Calculated properties

1. Pb2SnSe3 in I4/mmm, under 1 GPa pressure: PBEsol lattice constant a 4.254 Å, lattice constant c 18.05 Å, density 7.832 g/cm³, mean distance to the nearest neighbour 2.979 Å, shortest distance from Sn to its first shell of neighbours 2.951 Å, longest distance from Sn to its first shell of neighbours 3.008 Å
2. ordered W0.5Mo0.5Se1.5Te0.5 in P3m1, under biaxial strain of +1.6% in the (0001) plane: rev-vdW-DF2 lattice constant a 3.415 Å, lattice constant c 13.20 Å, density 8.030 g/cm³, mean distance to the nearest neighbour 2.590 Å, shortest distance from W to its first shell of neighbours 2.560 Å, longest distance from W to its first shell of neighbours 2.726 Å
3. CdTeMoO6 in P-421m, under biaxial strain of +1.2% in the (001) plane: rev-vdW-DF2 lattice constant a 5.364 Å, lattice constant c 8.983 Å, density 5.550 g/cm³, mean distance to the nearest neighbour 1.882 Å, shortest distance from Mo to its first shell of neighbours 1.729 Å, longest distance from Mo to its first shell of neighbours 1.876 Å; vs experiment: unstrained CdTeMoO6 (tetragonal, P-421m): a = 5.284 Å, density = 5.59 g/cm³ (directly measured density)
4. Ba2Mg2NiF10 in C2/m: PBE+U lattice constant a 18.67 Å, lattice constant b 6.008 Å, lattice constant c 7.929 Å, β of the conventional cell 111.9 °